Calculated properties

Calculations on SrMg$_{5}$In$_{2}$ (space group Immm, orthorhombic) with r²SCAN yield a density of 3.42 g/cm³, an energy above competing phases of 18 meV/atom, a cohesive energy of 2.11 eV/atom and a states at Fermi level of 0.35 per eV per atom. With r²SCAN, we obtain for Hf$_{3}$TaAl$_{2}$C$_{2}$ (space group P3m1, trigonal) a density of 10.39 g/cm³, an energy above competing phases of 38 meV/atom, a cohesive energy of 6.91 eV/atom and a states at Fermi level of 0.31 per eV per atom. Calculations on CaB$_{4}$ (space group Pnma, orthorhombic) with r²SCAN yield a density of 2.81 g/cm³, an energy above competing phases of 79 meV/atom and a cohesive energy of 5.76 eV/atom. Calculations on BeGeN2 (space group I-42d) with r2SCAN+U yield a density of 4.95 g/cm³ and an energy above competing phases of -158 meV/atom. With r²SCAN, we obtain for Sr$_{2}$SnO$_{4}$ (space group P4$_{2}$/ncm, tetragonal) a density of 5.71 g/cm³, an energy above competing phases of -11 meV/atom and a cohesive energy of 5.24 eV/atom. Calculations on Hf$_{9}$W$_{4}$S (space group P6$_{3}$/mmc, hexagonal) with r²SCAN yield a density of 14.13 g/cm³, an energy above competing phases of 14 meV/atom, a cohesive energy of 6.88 eV/atom and a states at Fermi level of 0.74 per eV per atom. With r2SCAN+U, we obtain for Ba$_{2}$NiTeO$_{6}$ (space group Fm-3m, cubic) a density of 6.91 g/cm³ and an energy above competing phases of 6 meV/atom. Calculations on LaRuSbO$_{6}$ (space group P312, trigonal) with r²SCAN yield a density of 6.09 g/cm³, an energy above competing phases of 37 meV/atom and a cohesive energy of 5.39 eV/atom.